Simulation summary

Formula & Space group & Case & Method & Remark & Substitutional energy [eV] \\
\hline
Ca$_{3}$AlO & Pm$\bar{3}$m, #221 & point defect Ta$_{\mathrm{Ca}}$, 1/24 substitution & MACE-MPA-0 (machine-learned potential) & - & 2.25 \\
CdHg$_{3}$ZnSe$_{5}$ & Imm2, #44 & point defect Cl$_{\mathrm{Se}}$ (site 4 of 5), 1/15 substitution & PET-MAD-S 1.6 (machine-learned potential) & - & -0.58 \\
Cu$_{6}$Zn & R$\bar{3}$, #148 & point defect Hg$_{\mathrm{Zn}}$, 1/4 substitution & DFT-r2SCAN & - & 0.98 \\
Ba$_{2}$Se$_{3}$ & Cmc2$_{1}$, #36 & point defect Ca$_{\mathrm{Ba}}$, 1/12 substitution & DFT-PBEsol & - & 0.49 \\
NiSi2 & Fm-3m & Cd substituting for Si, 1 in 32 & optB88-vdW & doubtful: it includes the strain energy of another functional's geometry & 0.31 \\
Pt7Sn & Fm-3m & Ir substituting for Pt (next to 12 Pt), 1 in 28 & DFT-HSE06 & - & 0.44 \\
TiSn$_{2}$S$_{2}$Se$_{4}$ & P$\bar{3}$m1, #164 & point defect I$_{\mathrm{Se}}$ (next to 3 Ti), 1/16 substitution & DFT (LDA) & doubtful: it includes the strain energy of another functional's geometry & -0.52 \\
Heusler MnFe$_{2}$Si & - & point defect Li$_{\mathrm{Si}}$, 1/8 substitution & SevenNet-l3i5 (machine-learned potential) & - & 2.19 \\
MgZr4Cu & P4/mmm & Al substituting for Mg, 1 in 4 & DFT-r2SCAN & - & -0.65 \\
anti-CdI2-type Ti$_{2}$O & - & point defect Ag$_{\mathrm{Ti}}$, 1/18 substitution & DFT-r2SCAN & - & 2.74 \\
SrMgPdGe2 & I-4m2 & Ag substituting for Pd, 1 in 5 & DFT-PBEsol & - & 0.64 \\
Pd3Ag13 & Amm2 & Li substituting for Pd (next to 11 Ag and 1 Pd), 1 in 6 & DFT-r2SCAN & - & -0.14 \\
In5NAs4 & I-4 & Hg substituting for In (next to 4 As), 1 in 20 & PET-MAD-S 1.6 (machine-learned potential) & - & 1.32 \\
alpha-TeO$_{2}$ & P4$_{1}$2$_{1}$2, #92 & point defect W$_{\mathrm{Te}}$, 1/8 substitution & DFT (LDA) & doubtful: it includes the strain energy of another functional's geometry & -0.71 \\
Bi2Sb2Ga2Te9 & - & Sn substituting for Sb in a sheet, 1 in 4 & DFT-r2SCAN & - & -0.04 \\
Ba3HfTi2O9 & P-3m1 & V substituting for Ti, 1 in 4 & DFT-PBEsol & doubtful: the cell's symmetry or starting geometry may have kept it from a lower structure & 2.35 \\